Relaxed structures from a DFT study of interstitial H near the interface of amorphous La2O3 on amorphous HfO2

They can include metastable forms and reference structures, such as a clean host or a free molecule. Learned potentials proposed many of the starting structures, and made any amorphous part.

A periodic cell (HHf80La72O268, net moment 1 μB), relaxed in HSE06:
421
Lattice="11 11 0 -11 11 0 0 0 24.8596" pbc="T T T"
La -9.031 9.168 0.095
La 1.983 9.164 0.122
La 1.195 4.674 0.298
O 4.437 6.152 0.307
La 1.186 15.683 0.292
O 4.432 17.155 0.302
Hf -1.342 18.115 0.346
Hf -1.325 7.115 0.358
O -2.708 13.178 0.37
O 8.29 13.183 0.362
O 0.583 7.385 0.886
La -3.409 10.535 0.905
La 7.588 10.524 0.903
O -10.276 10.837 0.882
O 0.744 10.844 0.881
O 0.577 18.38 0.858
La -6.6 12.933 1.097
La 4.398 12.934 1.1
O -2.156 8.511 1.449
O 0.328 3.01 1.502
La -3.401 4.349 1.473
O 0.329 14.015 1.5
La -3.398 15.347 1.49
O -2.144 19.507 1.469
O -5.092 8.582 1.567
O 5.913 8.582 1.576
O -1.485 5.61 1.71
O -1.481 16.613 1.709
O -8.116 8.563 2.048
O 2.901 8.554 2.075
O -4.97 11.594 2.269
O 6.037 11.589 2.271
O -7.194 14.76 2.391
O 3.808 14.756 2.399
La 4.054 5.954 2.839
La 4.037 16.958 2.841
La -10.205 11.767 2.982
La 0.791 11.789 2.977
O -4.613 5.711 3.055
O 3.281 11.818 3.147
O -4.609 16.716 3.057
La -6.429 9.762 3.203
La 4.577 9.767 3.233
O -7.726 11.806 3.157
La 0.833 7.944 3.348
La 0.791 18.945 3.295
La -3.285 7.695 3.414
O -1.467 11.192 3.443
La -3.287 18.689 3.443
O -2.836 3.477 3.548
O 9.533 11.181 3.468
O -2.829 14.483 3.56
La -0.353 4.239 3.676
O 1.595 5.842 3.729
La -0.359 15.257 3.687
O 1.595 16.865 3.71
La 7.591 12.245 4.01
La -3.411 12.251 4.007
O 1.028 2.564 4.532
O -1.243 7.85 4.457
O -4.406 9.366 4.49
O 6.59 9.361 4.515
O -9.889 9.973 4.465
O 1.115 10.01 4.475
O 1.013 13.576 4.545
La -7.49 13.743 4.541
O -1.245 18.838 4.49
La 3.491 13.744 4.551
O 4.286 4.94 5.036
O -7.115 8.208 4.993
O 3.862 8.236 5.04
O 4.281 15.938 5.036
La -4.405 4.531 5.247
O -5.195 13.26 5.261
O 5.799 13.278 5.276
La -4.41 15.517 5.298
La -1.097 10.082 5.662
La 9.892 10.059 5.676
O -3.661 6.657 5.807
O -3.672 17.656 5.836
O -0.909 4.354 5.86
O -0.896 15.377 5.865
La 2.656 10.45 6.235
La -8.313 10.476 6.194
O 8.42 11.828 6.178
O -2.552 11.867 6.177
La 2.633 6.373 6.339
La 2.627 17.407 6.337
O 0.706 7.614 6.526
La -5.309 8.261 6.496
La -1.366 6.54 6.588
La 5.688 8.252 6.553
O 0.682 18.575 6.609
O -8.122 12.941 6.748
La -1.389 17.541 6.662
O 2.851 12.937 6.766
La 0.566 2.631 6.909
La 0.527 13.654 6.928
O -5.884 10.483 7.107
O 5.068 10.467 7.139
O -10.395 10.875 7.136
O 0.585 10.841 7.183
La -4.408 12.245 7.427
La 6.557 12.24 7.407
O -1.853 8.803 7.599
O 1.704 4.54 7.661
O 1.73 15.535 7.661
O -1.838 19.798 7.693
O -7.944 8.8 7.795
O 4.322 5.864 7.912
O 3.032 8.739 7.869
O -4.562 14.574 7.876
O 4.312 16.867 7.9
O 6.486 14.539 7.987
La -7.078 14.505 8.301
La 3.947 14.526 8.264
La 0.654 8.817 8.535
La 0.681 19.912 8.527
O -1.4 6.036 8.907
O -1.373 16.781 8.922
O -5.108 8.139 9.075
O 5.914 8.204 9.112
O 0.531 2.362 9.319
La -6.607 10.026 9.352
La 4.315 9.997 9.382
O 0.38 13.438 9.362
O -3.556 11.143 9.509
O 7.459 11.328 9.516
La -3.243 4.805 9.579
La -2.922 8.845 9.559
O -6.463 12.394 9.567
O 4.465 12.38 9.565
La -3.354 15.771 9.555
La 8.047 9.062 9.683
La 0.573 4.923 9.928
La 0.675 16.009 9.868
La 3.958 6.665 9.98
O 1.694 7.102 10.017
O -8.858 10.348 10.034
O 2.025 10.358 10.029
La 4.05 17.68 9.983
O 1.766 18.142 10.003
La -1.337 11.903 10.234
La 9.746 12.049 10.219
O 2.869 4.062 10.371
O -0.831 9.512 10.433
O 2.912 15.033 10.355
O -0.727 20.683 10.371
O -1.756 3.462 10.59
O -2.387 14.046 10.566
La -8.83 12.45 10.734
La 2.105 12.5 10.655
O -5.171 15.128 11.138
O 5.935 15.12 11.129
La -4.722 12.8 11.346
La 6.111 12.811 11.301
O -7.022 8.601 11.59
O 3.904 8.619 11.559
O -3.201 6.06 11.684
La 1.3 8.862 11.775
O -3.099 16.875 11.769
La 1.334 19.868 11.758
O 8.351 12.22 12.126
O 0.106 1.356 12.217
O -2.596 12.03 12.243
O 0.108 12.393 12.185
O 4.411 5.942 12.33
O -0.189 7.056 12.337
O 7.68 9.552 12.297
O 4.438 16.908 12.34
O -0.21 18.133 12.332
O 0.957 4.651 12.429
O -3.581 9.545 12.387
O -7.126 12.685 12.386
O 3.822 12.68 12.361
O 0.918 15.659 12.37
La 3.18 3.956 12.745
H -4.414 9.142 12.658
Hf -4.611 5.193 12.824
La -1.451 14.201 12.827
La 3.143 14.944 12.765
Hf -4.641 16.169 12.814
La -1.351 3.243 12.916
La -2.228 7.659 13.063
La -2.328 18.667 13.086
O -8.95 10.739 13.217
O 2.044 10.716 13.223
Hf 4.237 7.739 13.322
O -3.818 14.313 13.326
O 7.217 14.352 13.345
Hf -6.799 7.689 13.354
O -4.755 7.29 13.648
O 2.232 7.508 13.569
Hf 8.05 10.99 13.608
O 6.026 11.794 13.568
O 2.202 18.477 13.553
O 6.233 7.215 13.65
O -4.969 11.798 13.658
Hf 0.77 6.168 13.821
Hf 0.708 17.155 13.78
O -1.034 9.87 13.913
Hf -2.905 10.993 13.908
Hf -7.113 11.405 14.003
Hf 3.867 11.395 13.989
Hf 0.422 0.571 14.14
O 9.865 9.878 14.123
Hf 0.416 11.583 14.059
O -6.603 9.452 14.414
O 4.423 9.468 14.424
O -1.428 1.493 14.527
O -1.437 12.525 14.539
O -5.786 15.407 14.478
O 5.213 15.387 14.455
O 1.285 2.293 14.636
O 1.345 13.268 14.595
O -0.419 4.608 14.727
O -3.096 5.868 14.746
O -0.438 15.54 14.684
O -3.116 16.855 14.817
O 2.383 5.032 14.878
Hf 6.298 13.481 14.943
O 2.376 16.026 14.852
O -0.699 7.293 14.992
Hf -4.753 13.513 14.961
O -0.703 18.229 14.999
O -6.831 13.024 15.091
O 4.21 12.991 15.08
O -3.379 9.12 15.336
O 7.654 8.951 15.444
O -6.533 7.062 15.468
O 4.451 7.072 15.464
O 7.48 11.746 15.644
Hf 6.548 7.123 15.737
Hf -4.411 7.18 15.726
O -3.587 11.886 15.755
O -8.297 10.884 15.907
O 2.734 10.877 15.921
Hf 1.112 14.696 15.936
O -2.971 3.266 16.037
Hf 1.097 3.725 15.976
Hf -1.297 9.134 16.006
Hf 4.107 4.901 16.127
Hf -1.584 5.625 16.107
O 0.002 10.994 16.143
O -2.945 14.388 16.051
Hf 4.128 15.895 16.109
Hf -1.638 16.406 16.129
Hf -1.288 19.91 16.056
O -0.018 0.021 16.189
Hf -7.061 9.118 16.405
Hf 3.951 9.113 16.416
O -5.909 11.031 16.496
O 5.125 11.023 16.517
Hf -1.711 12.382 16.646
Hf 9.269 12.439 16.642
O 2.896 14.427 16.843
O 2.882 3.441 16.873
O 0.396 5.698 16.888
O -5.562 14.051 16.89
O 5.45 14.058 16.866
O 0.383 16.636 16.871
O -2.447 7.29 16.958
Hf 6.835 10.248 17.034
O -2.3 18.174 17.044
Hf -4.194 10.296 17.065
O -0.309 2.871 17.172
O -5.067 5.601 17.181
O 2.228 8.372 17.192
O -5.229 8.49 17.174
O 5.756 8.451 17.21
Hf -7.25 12.543 17.181
Hf 3.77 12.533 17.169
O -0.289 13.857 17.155
O -5.074 16.591 17.197
O 2.219 19.373 17.162
O 8.83 10.449 17.429
O -2.202 10.457 17.505
O 3.348 6.045 17.644
Hf -9.56 10.336 17.553
Hf 1.453 10.336 17.56
O 3.345 17.035 17.626
O -0.173 8.985 17.72
O -0.164 19.94 17.73
Hf 7.133 14.681 17.831
Hf -3.871 14.651 17.872
O -2.242 4.953 17.968
O -9.149 12.365 18.068
O 1.862 12.357 18.063
O -2.236 15.878 18.054
O -3.048 12.842 18.226
O 7.929 12.837 18.2
Hf 1.438 6.613 18.314
O -7.522 10.294 18.268
O 3.491 10.287 18.279
Hf 1.423 17.566 18.287
O 1.418 4.516 19.008
Hf -6.164 6.246 18.959
Hf 4.85 6.247 18.969
O -4.766 10.308 19
O 6.253 10.304 18.988
O 1.424 15.509 19.005
O -6.388 12.679 19.147
O 4.624 12.682 19.138
O -0.876 1.041 19.18
Hf 0.566 2.628 19.167
Hf -2.125 6.507 19.221
O 8.471 8.502 19.22
O -0.85 12.013 19.195
Hf 0.57 13.618 19.159
Hf -2.107 17.521 19.176
O -2.517 8.476 19.254
Hf -1.127 9.972 19.348
Hf 9.848 10.003 19.33
O -4.157 6.51 19.644
O -0.15 6.965 19.646
O 0.957 10.246 19.58
O -10.076 10.277 19.567
O -4.146 17.513 19.631
O -0.141 17.943 19.638
O 4.454 4.559 19.845
O 7.032 14.433 19.839
O 4.451 15.557 19.831
Hf -6.547 10.78 19.948
Hf 4.479 10.788 19.942
O -3.97 14.412 19.879
O 2.71 6.645 20.098
O -6.211 7.934 20.079
O 4.792 7.924 20.102
O 2.722 17.635 20.079
Hf -4.312 8.626 20.171
Hf 6.69 8.623 20.159
O -1.071 3.316 20.303
Hf 8.443 12.857 20.344
O -1.059 14.287 20.313
Hf -2.552 12.834 20.359
O 1.71 2.619 20.848
Hf 2.435 4.674 20.824
O -2.537 10.717 20.801
O 8.476 10.737 20.794
O 1.724 13.617 20.839
Hf -5.733 13.837 20.794
Hf 5.271 13.849 20.777
Hf 2.435 15.673 20.822
O -7.855 9.634 21.151
O 3.178 9.646 21.188
O -1.933 5.867 21.283
O -0.645 9.112 21.279
O -1.93 16.859 21.287
O -0.662 20.102 21.25
O -5.282 9.944 21.411
O 5.749 9.958 21.409
O 0.646 5.208 21.51
Hf -9.779 9.932 21.478
Hf 1.247 9.937 21.493
O 0.648 16.203 21.51
O 6.721 12.696 21.628
O -6.884 12.046 21.659
O 4.134 12.057 21.654
O -4.291 12.674 21.651
Hf -7.389 7.64 21.839
O -3.436 7.942 21.821
O 7.572 7.939 21.809
Hf 3.62 7.636 21.857
Hf -0.185 18.011 21.938
Hf -0.171 7.018 21.951
O -7.269 14.494 22.028
O 3.739 14.5 22.022
Hf -0.884 4.028 22.268
Hf -0.888 15.026 22.263
O -4.884 15.232 22.317
O 6.122 15.238 22.308
O -1.898 2.186 22.408
O 1.548 8.114 22.447
O -1.903 13.18 22.418
O 1.538 19.112 22.429
Hf -3.644 5.941 22.508
Hf 8.576 9.56 22.542
Hf -3.639 16.936 22.501
O 3 5.832 22.592
Hf -2.417 9.556 22.553
O 2.999 16.837 22.584
O -5.618 6.682 22.695
O 5.387 6.677 22.703
O -9.902 11.43 22.69
O 1.101 11.445 22.687
Hf -8.515 13.007 22.817
Hf 2.493 13.013 22.811
Hf -5.998 10.711 23.13
Hf 4.997 10.704 23.123
O 0.643 3.116 23.374
O -2.597 4.389 23.406
O -1.291 8.061 23.384
O 0.644 14.12 23.37
O -2.601 15.385 23.406
O -1.285 19.078 23.379
Hf -3.732 13.564 23.499
Hf 7.267 13.565 23.49
Hf 4.514 4.759 23.624
Hf 4.512 15.763 23.618
O -0.38 5.735 23.669
O -6.891 8.818 23.651
O 4.116 8.811 23.665
O -0.393 16.737 23.662
O -4.302 9.436 23.838
O 6.7 9.427 23.84
O -1.912 10.724 23.989
O 9.077 10.728 23.981
O -7.622 11.582 24.133
O 3.38 11.584 24.127
O -4.934 11.979 24.212
O 6.071 11.975 24.194
O 3.077 3.386 24.381
O 3.078 14.391 24.377
O -3.568 17.616 24.45
O -3.584 6.612 24.454
La -0.521 1.423 24.578
Hf -5.316 7.738 24.648
La -0.513 12.426 24.577
Hf 5.694 7.735 24.657
O -5.132 14.623 24.783
O 5.868 14.621 24.772

A periodic cell (HHf80La72O268, charge -1), relaxed in HSE06:
421
Lattice="11 11 0 -11 11 0 0 0 24.8596" pbc="T T T"
La -9.022 9.161 0.124
La 1.978 9.166 0.112
La 1.192 4.666 0.305
O 4.43 6.157 0.294
La 1.199 15.675 0.298
O 4.431 17.155 0.305
Hf -1.331 7.119 0.358
O -2.717 13.175 0.369
O 8.29 13.176 0.369
Hf -1.325 18.12 0.361
O 0.578 7.395 0.88
La -3.416 10.534 0.906
La 7.59 10.533 0.904
O -10.271 10.835 0.881
O 0.733 10.842 0.876
O 0.581 18.389 0.892
La -6.615 12.933 1.093
La 4.397 12.933 1.096
O -2.163 19.514 1.449
O 0.321 3.004 1.495
La -3.395 4.357 1.477
O -2.162 8.507 1.461
O 0.32 14.016 1.493
La -3.401 15.354 1.477
O -5.103 8.586 1.58
O 5.902 8.587 1.567
O -1.467 5.603 1.701
O -1.488 16.617 1.714
O -8.106 8.557 2.077
O 2.893 8.553 2.061
O -4.971 11.597 2.268
O 6.035 11.599 2.27
O 3.748 3.776 2.361
O 3.783 14.768 2.375
La 4.037 5.96 2.821
La 4.041 16.959 2.836
La -10.216 11.78 2.98
La 0.787 11.786 2.972
O -4.624 16.713 3.04
O -4.613 5.716 3.052
O -7.726 11.831 3.1
O 3.277 11.82 3.126
La -6.436 9.779 3.24
La 4.572 9.769 3.22
La 0.799 7.96 3.331
La -3.316 7.713 3.443
O -1.475 11.197 3.443
O 9.527 11.186 3.445
La -3.299 18.698 3.425
La 0.826 18.961 3.365
O -2.83 3.488 3.549
O -2.837 14.493 3.555
La -0.37 4.26 3.691
O 1.587 5.872 3.748
La -0.36 15.265 3.679
O 1.599 16.859 3.731
La -3.413 12.261 4
La 7.596 12.256 4.002
O 1.004 2.58 4.528
O -1.267 7.867 4.464
O -4.432 9.377 4.515
O 6.579 9.364 4.494
O -9.874 10.02 4.485
O 1.11 10.006 4.454
O 1.024 13.583 4.515
La -7.516 13.743 4.525
La 3.505 13.744 4.53
O -1.257 18.864 4.459
O 4.277 4.934 5.004
O -7.157 8.247 5.044
O 3.849 8.246 5.02
O 4.285 15.939 5.015
O -5.219 13.27 5.247
La -4.408 4.534 5.271
O 5.805 13.28 5.26
La -4.423 15.526 5.275
La -1.119 10.083 5.674
La 9.898 10.078 5.689
O -3.681 6.665 5.821
O -3.674 17.658 5.799
O -0.922 4.384 5.862
O -0.898 15.382 5.855
La 2.669 10.433 6.211
O -2.59 11.856 6.169
O 8.442 11.866 6.172
La 2.599 6.39 6.287
La -8.327 10.422 6.279
La 2.611 17.384 6.33
O 0.684 7.641 6.518
La 5.677 8.239 6.543
O 0.685 18.635 6.506
La -1.392 6.572 6.616
La -5.343 8.234 6.588
La -1.392 17.564 6.607
O -8.143 12.941 6.716
O 2.875 12.931 6.725
La 0.559 2.625 6.905
La 0.561 13.63 6.886
O 5.079 10.474 7.11
O 0.589 10.876 7.134
O -5.94 10.451 7.166
O -10.419 10.86 7.184
La -4.472 12.237 7.395
La 6.572 12.243 7.404
O 1.703 4.544 7.61
O 1.721 15.525 7.636
O -1.858 8.827 7.654
O -1.862 19.817 7.651
O 4.323 5.894 7.834
O 3.053 8.741 7.845
O -7.956 8.692 7.879
O -4.53 14.557 7.923
O 4.331 16.855 7.861
O 6.473 14.543 7.954
La -7.093 14.543 8.26
La 3.924 14.508 8.259
La 0.643 8.876 8.522
La 0.642 19.826 8.542
O -1.391 5.964 8.899
O -1.391 16.965 8.887
O -5.077 8.165 9.116
O 5.919 8.192 9.065
O 0.562 2.396 9.338
O 0.517 13.36 9.285
La 4.356 10.005 9.357
La -6.645 9.968 9.47
O -3.569 11.301 9.494
O 7.451 11.291 9.508
O -6.595 12.432 9.536
La -3.278 4.814 9.577
O 4.476 12.392 9.557
La -3.269 15.797 9.572
La -2.946 9.022 9.665
La 8.054 9.005 9.667
La 0.568 4.945 9.869
La 3.927 6.692 9.91
La 0.528 15.898 9.896
O 1.655 7.147 9.996
O -8.928 10.321 10.029
O 2.095 10.353 10.005
La 3.898 17.587 9.968
O 1.63 18.06 9.991
La -1.282 12.041 10.188
La 9.75 12.022 10.197
O 2.916 4.281 10.297
O -0.751 9.688 10.346
O 2.885 15.062 10.356
O -0.764 20.636 10.373
O -1.869 3.367 10.538
O -1.747 14.452 10.541
La -8.822 12.421 10.744
La 2.145 12.46 10.679
O -5.053 15.09 11.108
O 5.902 15.095 11.118
La -4.943 12.733 11.285
La 6.137 12.796 11.298
O -7.203 8.421 11.506
O 3.926 8.65 11.545
La 1.317 8.878 11.749
O -3.129 16.961 11.739
O -3.14 5.93 11.77
La 1.312 19.832 11.756
H -6.373 10.805 11.868
O -2.629 12.244 12.1
O 8.355 12.194 12.12
O 0.077 1.361 12.21
O 4.498 5.98 12.242
O 0.112 12.359 12.202
O 7.656 9.549 12.321
O -3.303 9.58 12.309
O 4.404 16.866 12.349
O 0.843 4.7 12.368
O -0.235 7.2 12.38
O 3.843 12.665 12.366
O -7.2 12.982 12.402
O 0.919 15.667 12.412
O -0.219 18.123 12.383
La 3.132 4.122 12.683
Hf -4.643 5.144 12.818
La 3.122 14.931 12.763
Hf -4.613 16.155 12.79
La -1.381 3.249 12.871
La -1.38 14.269 12.871
La -2.359 7.697 13.114
O -8.945 10.789 13.142
La -2.331 18.687 13.11
O 2.032 10.71 13.243
Hf -6.79 7.689 13.313
Hf 4.263 7.741 13.284
O 7.201 14.317 13.349
O -3.759 14.371 13.377
O 2.263 7.424 13.48
Hf -2.931 11.033 13.596
Hf 8.051 10.989 13.615
O 6.028 11.782 13.587
O -4.898 11.856 13.571
O 2.209 18.5 13.605
O -4.785 7.194 13.657
O 6.245 7.208 13.676
Hf -7.046 11.375 13.743
Hf 0.704 6.196 13.788
Hf 0.728 17.176 13.823
Hf 3.864 11.384 13.989
Hf 0.423 0.588 14.121
O -1.134 9.899 14.131
O 9.866 9.881 14.116
Hf 0.406 11.587 14.12
O -6.604 9.443 14.383
O 4.41 9.456 14.417
O -5.824 15.381 14.436
O -1.425 1.504 14.531
O -1.429 12.52 14.528
O 5.217 15.364 14.481
O 1.278 2.29 14.63
O 1.328 13.28 14.619
O -0.427 4.591 14.714
O -0.416 15.573 14.73
O 2.351 5.055 14.872
O -3.111 5.857 14.861
Hf -4.717 13.481 14.939
O 2.379 16.015 14.871
O -3.096 16.86 14.861
O -0.687 7.258 15.033
Hf 6.287 13.463 14.954
O -0.686 18.25 15.042
O -6.748 12.862 15.056
O 4.197 12.983 15.08
O -6.566 7.035 15.453
O 4.446 7.069 15.453
O -3.341 8.926 15.459
O 7.66 8.953 15.459
Hf -4.484 7.112 15.734
Hf 6.541 7.124 15.739
O -3.519 11.747 15.67
O 7.488 11.753 15.662
O -8.311 10.833 15.934
O 2.723 10.876 15.918
Hf 1.113 3.724 15.954
Hf 1.115 14.705 15.968
O -2.955 3.291 16.058
Hf 4.106 4.901 16.089
Hf -1.273 8.952 16.07
O -2.936 14.294 16.073
Hf 4.111 15.884 16.113
Hf -1.272 19.952 16.07
Hf -1.6 5.485 16.154
O -0.017 11.019 16.189
O 10.966 11.001 16.183
Hf -1.598 16.477 16.16
Hf -7.073 9.126 16.382
Hf 3.946 9.105 16.406
O 5.123 11.011 16.502
O -5.882 10.962 16.551
Hf -1.738 12.443 16.658
Hf 9.278 12.441 16.654
O 2.915 3.409 16.8
O -5.552 14.026 16.847
O 0.395 5.663 16.902
O 5.448 14.017 16.875
O 2.9 14.418 16.86
O 0.411 16.654 16.897
Hf -4.166 10.216 17.034
Hf 6.835 10.245 17.037
O -2.248 7.214 17.092
Hf -7.234 12.492 17.107
O -2.267 18.211 17.087
O -0.316 2.893 17.162
O -5.078 5.569 17.192
O -5.267 8.424 17.2
O 2.225 8.375 17.177
O 5.747 8.446 17.21
Hf 3.773 12.523 17.171
O -0.309 13.881 17.169
O -5.081 16.576 17.184
O 2.227 19.358 17.199
O -2.17 10.439 17.442
O 8.826 10.439 17.444
O 3.342 6.034 17.628
Hf -9.553 10.342 17.564
Hf 1.45 10.35 17.56
O 3.344 17.021 17.639
O -0.145 8.955 17.749
O -0.152 19.947 17.753
Hf -3.895 14.65 17.855
Hf 7.113 14.652 17.858
O -2.257 4.89 18.032
O -9.146 12.372 18.04
O -2.259 15.89 18.039
O 1.859 12.368 18.061
O -3.083 12.821 18.216
O 7.915 12.817 18.208
Hf 1.435 6.598 18.303
O -7.532 10.285 18.293
O 3.488 10.299 18.272
Hf 1.44 17.607 18.303
O 1.436 4.499 18.998
Hf -6.161 6.249 18.961
Hf 4.837 6.245 18.956
O -4.743 10.278 18.991
O 6.251 10.294 18.99
O 1.427 15.499 19.015
O -0.877 1.042 19.139
O -6.369 12.674 19.13
O 4.626 12.678 19.146
Hf 0.581 2.617 19.154
Hf -2.105 6.523 19.185
O -0.877 12.042 19.157
Hf 0.575 13.623 19.17
Hf -2.108 17.522 19.189
O -2.517 8.503 19.261
O 8.481 8.503 19.259
Hf -1.142 10.006 19.341
Hf 9.859 10.005 19.343
O -4.147 6.517 19.619
O -10.07 10.299 19.592
O 0.936 10.292 19.581
O -4.151 17.517 19.62
O -0.137 6.948 19.656
O -0.14 17.945 19.657
O 4.458 4.554 19.831
O 4.462 15.558 19.841
Hf -6.521 10.785 19.93
Hf 4.476 10.782 19.943
O -3.97 14.419 19.861
O 7.035 14.415 19.863
O 2.718 6.634 20.082
O -6.21 7.915 20.109
O 4.786 7.922 20.092
O 2.715 17.637 20.089
Hf -4.314 8.612 20.171
Hf 6.685 8.613 20.164
O -1.054 3.292 20.313
O -1.057 14.296 20.32
Hf -2.555 12.853 20.356
Hf 8.449 12.852 20.352
O 1.722 2.61 20.84
Hf 2.438 4.669 20.817
O -2.508 10.749 20.809
O 8.495 10.75 20.806
O 1.723 13.608 20.849
Hf -5.737 13.831 20.774
Hf 5.271 13.839 20.79
Hf 2.438 15.672 20.823
O -7.831 9.642 21.176
O 3.164 9.64 21.162
O -1.927 5.856 21.299
O -0.649 9.108 21.264
O -1.928 16.857 21.3
O -0.649 20.105 21.265
O -5.256 9.95 21.412
O 5.74 9.948 21.409
O 0.653 5.2 21.509
Hf -9.76 9.934 21.491
Hf 1.237 9.935 21.486
O 0.653 16.2 21.519
O -4.285 12.685 21.639
O 6.717 12.683 21.643
O 4.13 12.05 21.656
O -6.872 12.051 21.651
Hf 3.617 7.637 21.848
O -3.428 7.935 21.824
O 7.569 7.938 21.816
Hf -0.175 7.011 21.944
Hf -7.383 7.638 21.857
Hf -0.175 18.012 21.944
O -7.262 14.496 22.017
O 3.739 14.496 22.026
Hf -0.884 4.03 22.27
Hf -0.887 15.031 22.275
O -4.877 15.234 22.314
O 6.127 15.233 22.315
O -1.904 2.19 22.415
O 1.548 8.112 22.436
O -1.906 13.189 22.42
O 1.546 19.109 22.442
Hf -3.634 5.937 22.517
Hf -2.417 9.557 22.548
Hf 8.585 9.554 22.545
Hf -3.638 16.936 22.513
O 3.003 5.833 22.58
O 3.004 16.832 22.59
O -5.61 6.676 22.709
O 5.386 6.68 22.697
O -9.904 11.438 22.69
O 1.101 11.434 22.693
Hf -8.51 13.008 22.808
Hf 2.49 13.008 22.815
Hf -6.003 10.704 23.122
Hf 5.004 10.707 23.125
O 0.644 3.115 23.372
O -2.594 4.387 23.424
O -1.284 8.069 23.383
O 0.645 14.115 23.374
O -2.598 15.387 23.424
O -1.285 19.069 23.384
Hf -3.739 13.565 23.496
Hf 7.269 13.564 23.498
Hf 4.513 4.761 23.614
Hf 4.517 15.763 23.621
O -0.376 5.737 23.668
O -6.886 8.812 23.663
O 4.113 8.815 23.653
O -0.379 16.737 23.675
O -4.303 9.429 23.844
O 6.698 9.433 23.837
O -1.919 10.723 23.987
O 9.079 10.727 23.98
O -7.624 11.581 24.123
O 3.382 11.58 24.128
O -4.936 11.976 24.198
O 6.068 11.979 24.203
O 3.077 3.385 24.365
O 3.08 14.386 24.375
O -3.574 6.614 24.465
O -3.578 17.615 24.456
La -0.516 1.421 24.576
La -0.523 12.426 24.577
Hf -5.309 7.739 24.661
Hf 5.69 7.739 24.65
O -5.136 14.624 24.779
O 5.87 14.625 24.78
